transition-state theory on r²SCAN+rVV10 run on Cl-covered α-cristobalite SiO2(101) (Cl coverage 4.9 nm⁻²), reaction Cl* + aniline → NHPh* + HCl, 1.63 nm² cell, gas at 10 Pa (remark: not checked against measurements) finished: E_A (Arrhenius) for volatile product desorption at 250 °C = 0.23 eV, log10 of the pre-exponential factor for product desorption in s⁻¹ at 250 °C = 15.0, decadic logarithm of the rate constant for release of the gaseous product from the surface in s⁻¹ at 250 °C = 12.8
transition-state theory on r²SCAN+rVV10 run on amorphous HfO2 surface bearing 6.7 OH groups per nm², reaction [C2H5O]* + HfCl4 → Cl* + [C2H5O]HfCl3 at a full inhibitor layer of ethanol (bound by EtOH + OH* → C2H5O* + H2O; 5.9 per nm²), 1.19 nm² cell, gas at 10 Pa (remark: not checked against measurements; in the adsorbed product the ligand only bridges to the surface; one patch of a glass that a learned potential made; with estimated vibrations) finished: E_A (Arrhenius) for volatile product desorption at 250 °C = 0.93 eV, log10 of the pre-exponential factor for product desorption in s⁻¹ at 250 °C = 20.0, decadic logarithm of the rate constant for release of the gaseous product from the surface in s⁻¹ at 250 °C = 11.0
transition-state theory on HSE06-D3(BJ)//r²SCAN+rVV10 run on β-Si3N4(0001) with 6.0 OH/nm² and 6.0 NH/nm², reaction O-H* + Hf(MeCp)2Me2 → O-Hf(MeCp)2Me* + CH4 (Hf(MeCp)2Me2 = dimethylbis(methylcyclopentadienyl)hafnium), 1.50 nm² cell, gas at 10 Pa (remark: not checked against measurements; the slab has a lower form) finished: E_A (Arrhenius) for volatile product desorption at 250 °C = 0.06 eV, decadic logarithm of the rate constant for release of the gaseous product from the surface in s⁻¹ at 250 °C = 12.2
transition-state theory on r²SCAN+rVV10 run on amorphous Al2O3 with 7.2 OH per nm², reaction O-H* + WF6 → O-WF5* + HF, 1.11 nm² cell, gas at 10 Pa (remark: not checked against measurements; one patch of a glass that a learned potential made; other bonds change too; the slab has a lower form) finished: E_A (Arrhenius) for volatile product desorption at 250 °C = 0.72 eV, log10 of the pre-exponential factor for product desorption in s⁻¹ at 250 °C = 15.9, decadic logarithm of the rate constant for release of the gaseous product from the surface in s⁻¹ at 250 °C = 8.9